Computed values

Task: estimate the r²SCAN result for SrZnO2 [R-3m] (-2% biaxial strain in the (10-10) plane).
Answer: mean electron mass 0.55 m_e

Q: What does PBEsol+D3 give for wurtzite-kesterite Ag<sub>2</sub>ZnSiS<sub>4</sub> (+1% uniaxial deformation along [001])?
A: The mean electron mass is 0.20 m_e.